{"formula": "Y4CoNi2Ga", "sg": "Pmm2", "xc": "HSEsol", "remark": "doubtful: it includes the strain energy of another functional's geometry", "Y4Co3Ga–Y4Ni3Ga mixing energy (Pmm2 endmembers as reference) [meV/atom]": 63.34}